According to WC, hexagonal V2W3N5 in P-6m2 has a density of states N(E) averaged over approximately EF ± 0.4 eV of 0.392 states/eV per atom.
At the r²SCAN+D3(BJ) level, orthorhombic Ti3AlN in Cmcm shows a density of states N(E) averaged over approximately EF ± 0.4 eV of 0.586 states/eV per atom.
At the HSE06 hybrid DFT level, the neutral Ni_{Fe} defect (next to 4 Fe and 8 Ni) in monoclinic CrFe5Ni6 in C2/m (24-atom host supercell) (remark: doubtful: the cells may be in different spin or electronic states, so their differences needn't come from the stated change) shows a density of states N(E) averaged over approximately EF ± 0.4 eV of 0.316 states/eV per atom, a spin polarization P close to the Fermi level of -22.53 %, a net spin magnetic moment per cell of 44.58 Bohr magnetons and a highest spin magnetic moment among all atomic sites of 3.426 Bohr magnetons.
According to HISS, the neutral Ca_{i} defect in tetragonal Ba5Ca in P4/mmm (24-atom host supercell) has a density of states N(E) averaged over approximately EF ± 0.4 eV of 1.213 states/eV per atom.
At the DFT (PBEsol) level, a neutral Se vacancy (site 2 of 5) in Ta2Mo2Se5Te3 in P3m1 (36-atom cell) shows a density of states N(E) averaged over approximately EF ± 0.4 eV of 0.461 states/eV per atom, a net spin magnetic moment per cell of 0.000 Bohr magnetons and a highest spin magnetic moment among all atomic sites of 0.000 Bohr magnetons.
According to r²SCAN+rVV10, tetragonal In4Sn5 in I4/mmm (remark: doubtful) has a density of states N(E) averaged over approximately EF ± 0.4 eV of 0.444 states/eV per atom.
According to DFT (PBEsol), Fe substituting for V in lacunar spinel V4GaSe8 in F-43m (6.25% Fe) has a density of states N(E) averaged over approximately EF ± 0.4 eV of 0.446 states/eV per atom, a spin polarization P close to the Fermi level of -18.08 %, a net spin magnetic moment per cell of 16.99 Bohr magnetons and a highest spin magnetic moment among all atomic sites of 1.140 Bohr magnetons.
At the DFT (PBEsol) level, the La_{Sr} defect (site 3 of 3) in tetragonal Sr7Bi3O2 in I4/mmm (on 1 of 14 sublattice sites) shows a density of states N(E) averaged over approximately EF ± 0.4 eV of 0.508 states/eV per atom.
At the r2SCAN meta-GGA level, the N_{C} defect (next to 2 Hf and 4 Zr) in tetragonal Hf5Zr2C7 in I4/mmm (14.3% N-doped) shows a density of states N(E) averaged over approximately EF ± 0.4 eV of 0.132 states/eV per atom.
According to HISS, Co substituting for Ir in La2Ir2Ni in C2/m (1 in 12) has a density of states N(E) averaged over approximately EF ± 0.4 eV of 0.409 states/eV per atom.
According to r²SCAN+SOC, the Cu_{Nb} defect in cubic NbC (on 1 of 16 sublattice sites) has a density of states N(E) averaged over approximately EF ± 0.4 eV of 0.392 states/eV per atom.
According to HSE06 hybrid DFT, orthorhombic Cu4InSn2Bi in Pmm2 has a density of states N(E) averaged over approximately EF ± 0.4 eV of 0.292 states/eV per atom and an enthalpy of mixing ΔH_mix from the Pmm2 end members Cu4Sn3Bi and Cu4In3Bi of -13.40 meV per atom.
At the HSE06 hybrid DFT level, the neutral Mn_{Rh} defect (8-fold site) in tetragonal Ti2MnRh2CuGa2 in P-4m2 (32-atom host supercell) shows a density of states N(E) averaged over approximately EF ± 0.4 eV of 0.257 states/eV per atom.
According to r2SCAN meta-GGA, the neutral In_{Pd} defect in tetragonal CaPd2In7 in I4/mmm (30-atom host supercell) has a density of states N(E) averaged over approximately EF ± 0.4 eV of 0.326 states/eV per atom.
According to DFT (PBEsol), the O_{N} defect (next to 1 Cr) in monoclinic LaZr2CrN4 in P21/m (on 1 of 16 sublattice sites) has a density of states N(E) averaged over approximately EF ± 0.4 eV of 0.475 states/eV per atom.
At the LAK level, orthorhombic Sc4SbP2S in Cmmm shows a density of states N(E) averaged over approximately EF ± 0.4 eV of 0.266 states/eV per atom.
At the r2SCAN meta-GGA level, the neutral V_{S} defect (site 2 of 7) in monoclinic TaW3S7Se in Cm (24-atom host supercell) shows a density of states N(E) averaged over approximately EF ± 0.4 eV of 0.285 states/eV per atom.
According to TM, the neutral Mg_{i} defect in tetragonal MgCr5S8 in I-4m2 (28-atom host supercell) has a density of states N(E) averaged over approximately EF ± 0.4 eV of 0.218 states/eV per atom, a spin polarization P close to the Fermi level of 40.10 %, a net spin magnetic moment per cell of 33.71 Bohr magnetons and a highest spin magnetic moment among all atomic sites of 3.688 Bohr magnetons.
According to r2SCAN meta-GGA, S substituting for Se in NiCo2Se4 in I41/amd (1 in 16) has a density of states N(E) averaged over approximately EF ± 0.4 eV of 0.524 states/eV per atom.
According to DFT (PBEsol), Ga substituting for Co (site 5 of 5) in Ru3Rh2Co5 in P3m1 (6.67% Ga) (remark: doubtful) has a density of states N(E) averaged over approximately EF ± 0.4 eV of 1.163 states/eV per atom, a spin polarization P close to the Fermi level of -9.35 %, a net spin magnetic moment per cell of 13.54 Bohr magnetons and a highest spin magnetic moment among all atomic sites of 1.746 Bohr magnetons.
According to r2SCAN meta-GGA, the neutral V_{Pt} defect (site 3 of 4) in tetragonal FePt9Ga2 in P4/mmm (48-atom host supercell) (remark: not the ground state) has a density of states N(E) averaged over approximately EF ± 0.4 eV of 0.603 states/eV per atom, a spin polarization P close to the Fermi level of 3.29 %, a net spin magnetic moment per cell of 19.98 Bohr magnetons and a highest spin magnetic moment among all atomic sites of 3.635 Bohr magnetons.
At the DFT (PBEsol) level, hexagonal MnCo5Ge3 in P63/mcm (remark: not the ground state) shows a density of states N(E) averaged over approximately EF ± 0.4 eV of 1.052 states/eV per atom, a spin polarization P close to the Fermi level of -15.88 % and a highest spin magnetic moment among all atomic sites of 2.359 Bohr magnetons.
According to r2SCAN meta-GGA, cubic V3Se in Pm-3n has a density of states N(E) averaged over approximately EF ± 0.4 eV of 0.584 states/eV per atom, a modulus of rigidity (Hill average) of 110.7 GPa, a Young's modulus (Voigt–Reuss–Hill average) of 278.5 GPa, an elastic stiffness constant C11 of 361.4 GPa, an elastic stiffness constant C12 of 107.7 GPa and an elastic stiffness constant C44 of 101.0 GPa.
At the r2SCAN meta-GGA level, the neutral H_{i} defect in hexagonal HfTa3C2 in P63/mmc (48-atom host supercell) shows a density of states N(E) averaged over approximately EF ± 0.4 eV of 0.514 states/eV per atom.
At the MGGAC level, trigonal Ba3AlSn2O9 in P-3m1 shows a density of states N(E) averaged over approximately EF ± 0.4 eV of 0.570 states/eV per atom.
According to HSE06 hybrid DFT, monoclinic Sr2Au2Ge3 in P21/m has a density of states N(E) averaged over approximately EF ± 0.4 eV of 0.264 states/eV per atom.
At the OFR2 level, the neutral V_{Ga} defect in tetragonal Ag9Ga2Sn in P4/mmm (24-atom host supercell) (remark: doubtful) shows a density of states N(E) averaged over approximately EF ± 0.4 eV of 0.331 states/eV per atom.
At the SOGGA level, the neutral V_{La} defect in tetragonal BaLa4FeCu4O13 in P4/m (46-atom host supercell) shows a density of states N(E) averaged over approximately EF ± 0.4 eV of 0.267 states/eV per atom, a spin polarization P close to the Fermi level of -10.88 %, a net spin magnetic moment per cell of 8.521 Bohr magnetons and a highest spin magnetic moment among all atomic sites of 3.084 Bohr magnetons.
According to HSE06 hybrid DFT, Ni substituting for Co (site 2 of 2) in MoCo6Al in P-6m2 (1 in 18) has a density of states N(E) averaged over approximately EF ± 0.4 eV of 0.328 states/eV per atom, a spin polarization P close to the Fermi level of 13.61 %, a net spin magnetic moment per cell of 26.31 Bohr magnetons and a highest spin magnetic moment among all atomic sites of 1.804 Bohr magnetons.
At the HSE03 level, a neutral H interstitial in Mo12Ir2PtAl in Pmm2 (32-atom cell) shows a density of states N(E) averaged over approximately EF ± 0.4 eV of 0.713 states/eV per atom.
At the DFT (PBEsol) level, tetragonal ScHf4Zn5 in P4/mmm shows a density of states N(E) averaged over approximately EF ± 0.4 eV of 0.590 states/eV per atom.
At the HSE06 hybrid DFT level, the neutral N_{i} defect in hexagonal LaFe3Ge2 in P63/mmc (36-atom host supercell) shows a density of states N(E) averaged over approximately EF ± 0.4 eV of 0.401 states/eV per atom, a spin polarization P close to the Fermi level of -20.81 % and a highest spin magnetic moment among all atomic sites of 3.095 Bohr magnetons.